First-principles data

| Compound | Case | Method | Remark | Solute binding energy relative to a substitutional site in bulk TiSi2, negative if bound [eV] |
|---|---|---|---|---|
| P substituting for Si at the (113) twin boundary in C54 TiSi2 | substituting for Si 2.8 Å from the boundary plane, one solute atom per 0.72 nm², with a the shortest axis and c the longest | DFT-r2SCAN | not checked against measurements | -0.06 |
| Cl_Ti substitutional defect at the coherent heterointerface of C54 TiSi2(001) and α-quartz SiO2(0001) (O-terminated) | substituting on the most compressed Ti site, one solute atom per 0.59 nm², matched at 1:1 surface cells, rotated by 0.1°, SiO2 strained by -2.9% and -3.4%, with a the shortest axis and c the longest | DFT-r2SCAN | not checked against measurements; an idealized interface, with no sites tried inside the SiO2; may not be fully relaxed; the solute relaxes over 1 Å off that site | -2.33 |